Calculated properties

formula, space group, system, theory, remark, result
monoclinic HfO2, P21/c, "Ta on Hf's site next to interstitial H, charge +1, spin 1/2, about C1 symmetry, nucleus: O with 1 H at 1.91 Å, 1 Ta at 2.06 Å and 2 Hf at 2.08 to 2.14 Å, 2.06 Å from the atom with the most spin", r²SCAN on HSE06 geometries, this charge is never the stable one, ¹⁷O quadrupole coupling constant -1.59 MHz; site spin magnetisation (Voronoi-cell integration) 0.039 electrons
a-InGaZnO₄ (6.9 OH/nm²), -, "In atom (bonded to 3 C, and to O of the surface) of intact adsorbed (3-dimethylaminopropyl)dimethylindium, adsorbate coverage of 0.86 per nm²", PBEsol ΔSCF on r²SCAN+rVV10 geometries, "its lab check passed, but had no case like this; one small patch, and a learned potential made the glass; the surface is metastable, as it has a lower form; partly dissociated, with a bond stretched by over 18%; a bond of the surface opens", In 3d5/2 binding energy shift relative to the substrate peak -0.32 eV
SiCl₄* dissociating to SiCl₃* + Cl* on Co/Si-terminated CoSi(100) at 1.3 iPr-amd/nm², -, "1.56 nm² cell, iPr-amd: N,N'-diisopropylacetamidinate", RPBE//rev-vdW-DF2, "DFT didn't follow the whole path; the reactant is unbound in this method, so this means little", activation barrier relative to the adsorbed reactant 0.76 eV
vacant N site near the boundary between Al₂SiO₅ and GaN(0001), -, "interface 2: N-polar GaN(0001̄) against Al₂SiO₅, site 6.2 Å into GaN with 4 Ga neighbours", TASK, one site in one model; one charge is only metastable; the same calculation in HSE06 missed its lab check, "trap energy ET − EV for the +3/+1 transition, with respect to the GaN valence band -0.11 eV; trap energy ET − EV for the +2/+1 transition, with respect to the GaN valence band -0.22 eV"
wurtzite GaN, P63mc, "Be on Ga's site next to Fe on Ga's site, in its lowest form at each charge", r²SCAN, not checked against measurements, minimum principal component of the elastic dipole tensor for q = 0 (positive = expansive) -9.0 eV; median of the three elastic dipole tensor eigenvalues for the defect with charge 0 (positive when the crystal tends to expand) -6.5 eV; largest principal value of the elastic dipole tensor in charge state 0 (positive for lattice expansion) -5.7 eV
cubic Y₂O₃, Ia3̄, "Ti_Y, charge 0, spin 1/2, on the Y site with 6 O at a mean 2.28 Å, about S6 symmetry, nucleus: Y with 6 O at 2.25 to 2.32 Å, 3.46 Å from the atom with the most spin, mean of 6 alike", HSE06, hardly checked against measurements for such a metal; the isotropic part lacks core polarization, isotropic part of the ⁸⁹Y hyperfine tensor -1.09 MHz; ⁸⁹Y uniaxial hyperfine constant (A∥ − a_iso)/2 -0.10 MHz
one H atom on free-standing graphene with a divacancy, -, -, rev-vdW-DF2 on r²SCAN+rVV10 geometries, "r2SCAN+rVV10 missed the one such barrier measured; partly strain, at r2SCAN+rVV10's lattice constant", "transition-state energy for permeation relative to the free atom -2.26 eV; through-sheet TS energy relative to ½ H₂ 0.16 eV; energy relative to an adatom on the pristine sheet, at the transition state for passing through -1.32 eV"
amorphous Ga-Zn oxide (Ga:Zn = 5:1), -, "Ga atom (bonded to 5 O; to 6 O without the defect; 3.43 Å from the defect) at interstitial H (charge +1; as a hydroxyl; nearest metals Ga at 2.3 Å, Ga at 2.4 Å, Ga at 2.7 Å, Ga at 2.9 Å and Ga at 3.0 Å)", HSE06 on r²SCAN geometries, such values missed their lab check; a learned potential made the glass, C_Q (e²qQ/h) of ⁷¹Ga 17.8 MHz
"bare Ge(100), with buckled dimers (p(2×2))", -, "C atom (bonded to 2 H and 2 C) of intact adsorbed EtCOOH, coverage 0.78 per nm²", PBEsol ΔSCF on r²SCAN+rVV10 geometries, "less sure, as electrons probably drifted into a level that the hole pulls down", BE(C 1s) relative to E_vac of the surface prior to adsorption (single-line experimental calibration) 290.84 eV
unsupported (011) nanosheet comprising 8 cationic layers of orthorhombic Pca21-Hf₀.₅Zr₀.₅O₂, -, "bare slab strained biaxially to -1.5%, with c as the polar axis and Hf planes alternating with Zr planes", r²SCAN+rVV10, not checked against measurements, relative energy of the identically strained bulk counterpart (unstrained monoclinic P21/c bulk taken as zero) 57.4 meV per cation
rutile GeO₂, P4₂/mnm, "Ir_Ge, N↑ − N↓ equivalent to 2 μB at q = +1 and 1 μB at q = 0", DD-r²SCAN, such values missed their lab check, "Eem for electron capture at q = +1 (vertical, if radiative) 2.30 eV; vertical excitation energy from the defect level to the CBM, initial charge state 0 3.83 eV; vertical emission energy for radiative capture of a hole by the defect in charge state 0 1.17 eV; vertical photoionization energy for hole emission from charge state +1 2.70 eV"
an extra S atom in amorphous Ti35Si22N43, -, "in one cell, at the highest saddle of the easiest endless path, with nearby atoms Ti 2.26, Ti 2.28, Ti 2.33, Ti 2.33, N 2.38, Ti 2.38 Å away, without zero-point energy", PBEsol on rescaled r²SCAN geometries, not checked against measurements; for H in metallic glasses such barriers are mostly above the measured ones; a learned potential made the glass, per-atom permeation barrier with respect to gaseous triplet S₂ 1.87 eV
bare Ag(111), -, "ordered monolayer of the thiol C7H8S (R-SH → RS* + ½ H2, R = benzyl), 3.97 molecules per nm², 2 per cell", rev-vdW-DF2, this kind of calculation missed its lab check; without the metal adatoms that real thiolates bind; such tilts were far too large, "average cant angle of the tails, measured from the surface normal 24.5 degrees"
Si(110) covered with hydrogen except at the reacting site, -, "band of the Ge-H stretch of GeH bonded to three Si (one mode per cell) at the reacting site before the step Cl* + H* → HCl(g) (at two top atoms that face each other across a trough (Ge-Cl and Ge-H)), cell area 1.3 nm²", r²SCAN+rVV10, -, avg. bond length (stretching bonds) 1.535 Å; Cartesian interatomic force constant along the bond 15.3 eV/Å²
amorphous indium gallium zinc oxide with an atomic ratio of In:Ga:Zn = 1:2:1, -, "O atom (bonded to 2 In and 2 Ga; 3.50 Å from the defect) at an O vacancy holding two H (charge 0; as two H on metals; the missing O was bonded to 2 In, 1 Ga and 1 Zn; nearest metals Zn at 2.1 Å, In at 2.2 Å, Ga at 2.3 Å, In at 2.4 Å and In at 3.3 Å)", r²SCAN, such values missed their lab check; a learned potential made the glass, NQCC C_Q for ¹⁷O 2.14 MHz; electric field gradient asymmetry parameter 0.72
freestanding (111)-oriented monoclinic HfO₂ (P21/c) thin film with a thickness of 6 cation layers, -, "bare, 1 Ti_Hf per 49 Å² cell, dopants in the middle layers", one-shot HSE06 on r²SCAN+rVV10 orbitals and geometries, not checked against measurements; the k-mesh can miss a band edge, surface ionization potential on the side where the vacuum level lies higher 7.93 eV; ionization energy of the surface with the lower vacuum level 7.72 eV; depth of the conduction band minimum below the higher of the two surface vacuum levels 3.10 eV; electron affinity of the surface with the lower vacuum level 2.90 eV; theoretical energy band gap (counting any surface states) 4.83 eV